Simulation summary

crystal, symmetry, system, method, remark, isotropic ¹¹⁹Sn hyperfine coupling constant A_iso [MHz], anisotropic ¹¹⁹Sn hyperfine coupling constant b (A∥ = a + 2b) [MHz]
rutile O2Sn, P4_2/mnm, "gallium–indium defect pair (Ga(Sn)–In(Sn)), charge -1, spin 1/2, about Cs symmetry, nucleus: Sn with 6 O at 2.05 to 2.09 Å, 3.61 Å from the atom with the most spin", r2SCAN on HSE06 geometries, the isotropic part lacks core polarization, 31.9, -0.41